Calculations on trigonal NiZnSrF6 (space group P-31c) with r2SCAN+U yield an rms vibrational amplitude of strontium along a single axis at T = 298 K of 0.097 angstrom, an rms vibrational amplitude of zinc along a single axis at T = 298 K of 0.098 angstrom, an rms vibrational amplitude of nickel along a single axis at T = 298 K of 0.093 angstrom and an rms vibrational amplitude of fluorine along a single axis at T = 298 K of 0.127 angstrom.
Calculations on Al5La3O12 garnet with r²SCAN yield an rms vibrational amplitude of lanthanum along a single axis at T = 298 K of 0.062 angstrom, an rms vibrational amplitude of aluminum along a single axis at T = 298 K of 0.061 angstrom and an rms vibrational amplitude of oxygen along a single axis at T = 298 K of 0.070 angstrom.
With r²SCAN, we obtain for Tb2SiO4Se (space group Pbcm) an rms vibrational amplitude of terbium along a single axis at T = 298 K of 0.073 angstrom, an rms vibrational amplitude of silicon along a single axis at T = 298 K of 0.060 angstrom, an rms vibrational amplitude of oxygen along a single axis at T = 298 K of 0.075 angstrom and an rms vibrational amplitude of selenium along a single axis at T = 298 K of 0.087 angstrom.
With r²SCAN, we obtain for monoclinic Sm2OS2 (space group P2_1/c) an rms vibrational amplitude of samarium along a single axis at T = 298 K of 0.077 angstrom, an rms vibrational amplitude of oxygen along a single axis at T = 298 K of 0.080 angstrom and an rms vibrational amplitude of sulfur along a single axis at T = 298 K of 0.087 angstrom.
With r2SCAN+U, we obtain for tetragonal In2FeO4 (space group I4_1/amd) an rms vibrational amplitude of iron along a single axis at T = 298 K of 0.090 angstrom, an rms vibrational amplitude of indium along a single axis at T = 298 K of 0.070 angstrom and an rms vibrational amplitude of oxygen along a single axis at T = 298 K of 0.077 angstrom.
Calculations on ZrO2 (space group P42/nmc) with r²SCAN yield an rms vibrational amplitude of zirconium along a single axis at T = 298 K of 0.066 angstrom and an rms vibrational amplitude of oxygen along a single axis at T = 298 K of 0.081 angstrom.
With r²SCAN, we obtain for monoclinic La2O4 (space group C2/m) an rms vibrational amplitude of lanthanum along a single axis at T = 298 K of 0.068 angstrom and an rms vibrational amplitude of oxygen along a single axis at T = 298 K of 0.092 angstrom.
With r2SCAN+rVV10, we obtain for ZrW2O8 (space group C2/m) an rms vibrational amplitude of zirconium along a single axis at T = 298 K of 0.092 angstrom, an rms vibrational amplitude of tungsten along a single axis at T = 298 K of 0.087 angstrom and an rms vibrational amplitude of oxygen along a single axis at T = 298 K of 0.115 angstrom.
Calculations on triclinic SrMgVP2O8 (space group P-1) with r2SCAN+U yield an rms vibrational amplitude of strontium along a single axis at T = 298 K of 0.090 angstrom, an rms vibrational amplitude of magnesium along a single axis at T = 298 K of 0.093 angstrom, an rms vibrational amplitude of vanadium along a single axis at T = 298 K of 0.074 angstrom, an rms vibrational amplitude of phosphorus along a single axis at T = 298 K of 0.072 angstrom and an rms vibrational amplitude of oxygen along a single axis at T = 298 K of 0.093 angstrom.
Calculations on monoclinic RuGaCa2O6 (space group P2_1/c) with r²SCAN yield an rms vibrational amplitude of calcium along a single axis at T = 298 K of 0.080 angstrom, an rms vibrational amplitude of gallium along a single axis at T = 298 K of 0.062 angstrom, an rms vibrational amplitude of ruthenium along a single axis at T = 298 K of 0.052 angstrom and an rms vibrational amplitude of oxygen along a single axis at T = 298 K of 0.078 angstrom.
With r2SCAN+rVV10, we obtain for orthorhombic TmO2H2Cl (space group Pnma) an rms vibrational amplitude of thulium along a single axis at T = 298 K of 0.075 angstrom, an rms vibrational amplitude of oxygen along a single axis at T = 298 K of 0.085 angstrom, an rms vibrational amplitude of hydrogen along a single axis at T = 298 K of 0.156 angstrom and an rms vibrational amplitude of chlorine along a single axis at T = 298 K of 0.101 angstrom.
Calculations on LaMo6S8 (space group R-3) with r²SCAN yield an rms vibrational amplitude of lanthanum along a single axis at T = 298 K of 0.112 angstrom, an rms vibrational amplitude of molybdenum along a single axis at T = 298 K of 0.065 angstrom and an rms vibrational amplitude of sulfur along a single axis at T = 298 K of 0.081 angstrom.
With r2SCAN+rVV10, we obtain for orthorhombic BaAl2S4 (barium aluminum sulfide) (space group Cccm) an rms vibrational amplitude of barium along a single axis at T = 298 K of 0.113 angstrom, an rms vibrational amplitude of aluminum along a single axis at T = 298 K of 0.101 angstrom and an rms vibrational amplitude of sulfur along a single axis at T = 298 K of 0.106 angstrom.
With r²SCAN, we obtain for rhombohedral AgCrSe2 (silver chromium diselenide) (space group R3m) an rms vibrational amplitude of silver along a single axis at T = 298 K of 0.296 angstrom, an rms vibrational amplitude of chromium along a single axis at T = 298 K of 0.090 angstrom and an rms vibrational amplitude of selenium along a single axis at T = 298 K of 0.096 angstrom.
With r2SCAN+rVV10, we obtain for PuBr3-type neodymium tribromide an rms vibrational amplitude of neodymium along a single axis at T = 298 K of 0.109 angstrom and an rms vibrational amplitude of bromine along a single axis at T = 298 K of 0.118 angstrom.
Calculations on orthorhombic CrSc2TeO8 (space group Cmmm) with r²SCAN yield an rms vibrational amplitude of scandium along a single axis at T = 298 K of 0.065 angstrom, an rms vibrational amplitude of chromium along a single axis at T = 298 K of 0.058 angstrom, an rms vibrational amplitude of tellurium along a single axis at T = 298 K of 0.051 angstrom and an rms vibrational amplitude of oxygen along a single axis at T = 298 K of 0.075 angstrom.
With r2SCAN+U, we obtain for monoclinic FeLi4SbO6 (space group C2) an rms vibrational amplitude of lithium along a single axis at T = 298 K of 0.135 angstrom, an rms vibrational amplitude of iron along a single axis at T = 298 K of 0.070 angstrom, an rms vibrational amplitude of antimony along a single axis at T = 298 K of 0.060 angstrom and an rms vibrational amplitude of oxygen along a single axis at T = 298 K of 0.077 angstrom.
With r²SCAN, we obtain for Th2B2C3 (space group Pnnm) an rms vibrational amplitude of thorium along a single axis at T = 298 K of 0.059 angstrom, an rms vibrational amplitude of boron along a single axis at T = 298 K of 0.073 angstrom and an rms vibrational amplitude of carbon along a single axis at T = 298 K of 0.074 angstrom.
Calculations on orthorhombic Gd2CaO4 (space group Pnma) with r²SCAN yield an rms vibrational amplitude of calcium along a single axis at T = 298 K of 0.098 angstrom, an rms vibrational amplitude of gadolinium along a single axis at T = 298 K of 0.069 angstrom and an rms vibrational amplitude of oxygen along a single axis at T = 298 K of 0.088 angstrom.
Calculations on YbAuIn (space group P-62m) with r²SCAN yield an rms vibrational amplitude of ytterbium along a single axis at T = 298 K of 0.099 angstrom, an rms vibrational amplitude of gold along a single axis at T = 298 K of 0.101 angstrom and an rms vibrational amplitude of indium along a single axis at T = 298 K of 0.100 angstrom.
Calculations on monoclinic TiCr2Sr3O9 (space group C2) with r2SCAN+U yield an rms vibrational amplitude of strontium along a single axis at T = 298 K of 0.076 angstrom, an rms vibrational amplitude of chromium along a single axis at T = 298 K of 0.054 angstrom, an rms vibrational amplitude of titanium along a single axis at T = 298 K of 0.059 angstrom and an rms vibrational amplitude of oxygen along a single axis at T = 298 K of 0.081 angstrom.
Calculations on CaMg6NiO8 (space group P4/mmm) with r2SCAN+U yield an rms vibrational amplitude of calcium along a single axis at T = 298 K of 0.057 angstrom, an rms vibrational amplitude of magnesium along a single axis at T = 298 K of 0.068 angstrom, an rms vibrational amplitude of nickel along a single axis at T = 298 K of 0.063 angstrom and an rms vibrational amplitude of oxygen along a single axis at T = 298 K of 0.068 angstrom.
Calculations on CoCuO2 delafossite with r2SCAN+U yield an rms vibrational amplitude of copper along a single axis at T = 298 K of 0.086 angstrom, an rms vibrational amplitude of cobalt along a single axis at T = 298 K of 0.051 angstrom and an rms vibrational amplitude of oxygen along a single axis at T = 298 K of 0.062 angstrom.
Calculations on cubic GaRuFeNb (space group F-43m) with r²SCAN yield an rms vibrational amplitude of niobium along a single axis at T = 298 K of 0.053 angstrom, an rms vibrational amplitude of iron along a single axis at T = 298 K of 0.060 angstrom, an rms vibrational amplitude of ruthenium along a single axis at T = 298 K of 0.053 angstrom and an rms vibrational amplitude of gallium along a single axis at T = 298 K of 0.063 angstrom.